Ti on In's site next to a vacancy of In in bixbyite In2O3 (Ia-3) (on the In site with 6 O neighbours at a mean 2.18 Å and the In site with 6 O neighbours at a mean 2.19 Å, net spin 2 μB at charge +2 and 1 μB at charge +1) was studied in r²SCAN (remark: the same atoms are lower as another defect; one charge would lose its carrier to a band; the host also self-traps holes; from an extrapolated curve; such barriers missed their lab check, and real ones can be far lower), where its height of the crossing point above the initial-state minimum in the configuration coordinate diagram, hole capture at q = +1 equals 0.14 eV and its Marcus barrier for hole capture in charge state +1 equals 0.15 eV.

Within transition-state theory on PBEsol, a single Pt adatom on Rh(111) with both in-plane lattice constants reduced by 3% (remark: not checked against measurements) is found to have a Γ_hop per path in the easiest direction at 25 °C of 1e+09 s⁻¹, a Γ_hop per path in the easiest direction at 100 °C of 4.4e+09 s⁻¹, a Γ_hop per path in the easiest direction at 250 °C of 2.4e+10 s⁻¹ and a Γ_hop per path in the easiest direction at 400 °C of 6e+10 s⁻¹.

An O atom (neighbours Zn at 1.84 Å (which has 4 O), Zn at 1.92 Å (4 O), Zn at 1.92 Å (4 O)) in amorphous gallium zinc oxide with an atomic Ga:Zn ratio of 1:5 (non-defective cell, melt-quench realization 4, spectrum broadened by 1 eV, photon energies calibrated using the experimental ZnO peak) was studied in LAK with a full core hole on r²SCAN geometries (remark: such values missed their lab check; a learned potential made the glass), where its rising-edge energy at 0.25 Mb in the O K-edge absorption spectrum equals 531.52 eV, its intensity-weighted mean energy of the O K-edge absorption (528–548 eV) equals 538.56 eV, its O K-edge XAS peak position (1st of 4 peaks) equals 533.6 eV, its energy position of oxygen K-edge XANES peak 2 of 4 equals 535.5 eV, its O K-edge photoabsorption peak location (no. 3 of 4) equals 542.9 eV and its location of the 4th of 4 maxima in the O K-edge absorption cross-section equals 547.0 eV.

A vacancy–S defect pair (V_Si–S_C) in 4H-SiC (4H polytype, charge +1, spin 3/2, on the hexagonal site of Si and the quasi-cubic site of C, about Cs symmetry, nucleus: Si with 4 C at 1.84 to 1.89 Å, 1.84 Å from the atom with the most spin, mean of 4 alike) was studied in DD-PBE0 on HSE06 geometries (remark: a state with opposed spins is lower; the ground state is unsure; the isotropic part lacks core polarization), where its isotropic hyperfine interaction with the ²⁹Si nucleus equals 9.92 MHz and its ²⁹Si anisotropic hyperfine parameter b (with A∥ = a + 2b) equals 0.18 MHz.